Simulation summary

Formula & Symmetry & Theory & Result \\
\hline
orthorhombic Ca5Sb4 (calcium antimonide) & Cmce, orthorhombic & HSE06 & calculated smallest direct band-gap energy Eg,dir 0.75 eV; calculated Eg^SOC 0.27 eV; calculated lowest direct energy gap with spin–orbit effects 0.69 eV \\
orthorhombic LiMnVO4 (lithium manganese vanadium oxide) & Cmcm, orthorhombic & GW (G0W0@r²SCAN) & calculated smallest direct band-gap energy Eg,dir 3.42 eV; calculated Eg^SOC 3.34 eV; quasiparticle residue at the top of the valence band 0.68; QP weight at the CBM 0.69 \\
Na2CdTe2 & Ibam & HSE06 & calculated smallest direct band-gap energy Eg,dir 2.23 eV; calculated Eg^SOC 1.99 eV; calculated lowest direct energy gap with spin–orbit effects 1.99 eV \\
orthorhombic CoBaO2Cl & Cmcm, orthorhombic & HSE06 & calculated smallest direct band-gap energy Eg,dir 3.70 eV \\